r2SCAN+rVV10 gives I on Se's site in monoclinic As2Se3 in P21/c (on the 4e site with 2 As neighbours at a mean 2.43 Å) a r_min(I–As), charge state q = +1 of 2.67 Å, a Δr(I) from the lattice site, q = +1 of 0.19 Å, a r_min(I–As), charge state q = 0 of 2.68 Å and a Δr(I) from the lattice site, q = 0 of 0.35 Å.